Calculated properties

With r2SCAN+rVV10, harmonic, we obtain for AgCuGa2Te2Se2 (C2, #5) a minimum r2SCAN phonon frequency at cell-doubling zone-boundary points (negative if imaginary) of 32 cm⁻¹, a highest zone-centre mode frequency from r²SCAN, neglecting LO–TO splitting of 231 cm⁻¹, a r2SCAN-calculated lowest optical vibrational frequency at Γ (minus sign for imaginary modes) of 36 cm⁻¹, an average phonon frequency (r2SCAN) of 135 cm⁻¹, a DFT-r2SCAN zero point energy of 25.0 meV per atom and a band-edge frequency ratio f_upper/f_lower of the first phononic bandgap calculated with r2SCAN (1 if no gap exists) of 1.12. With HSE06 hybrid DFT, we obtain for BeAl2SiN4 (Pc, #7) (temperature: 300, grain: 20) a c-axis κ_l at T = 300 K obtained by solving the BTE at the HSE06 level of 121.53 W/m-K. With r2SCAN+rVV10, we obtain for Cd3CrO6 (P-1, #2) an average volume per atom of 13.2 A^3/atom. With r2SCAN meta-GGA, we obtain for the Ti2CuGe4(1 7 0) surface (Cmcm, #63) an E_vac − E_F of 4.45 eV.